{"formula": "ScInS2", "sg": "R3m", "case": "-2.4% biaxial strain in the (0001) plane", "xc": "SG4", "E_strained − E_unstrained [meV per atom]": 9.077, "average in-plane stress (tensile positive) [GPa]": -2.878}